First-principles data

- amorphous InGaZnO4 (a-InGaZnO4), Zn atom (bonded to 4 O; 3.62 Å from the defect) at interstitial H (charge -1; as a hydroxyl; nearest metals Ga at 2.2 Å, Zn at 2.3 Å, Ga at 2.7 Å, Ga at 2.7 Å and In at 3.0 Å): LAK on r2SCAN geometries (remark: such values missed their lab check; a learned potential made the glass; metals trap two of the electrons, and in HSE06 such forms are almost never as stable as charge +1) ⁶⁷Zn quadrupole coupling C_Q (eQV_zz/h) 16.3 MHz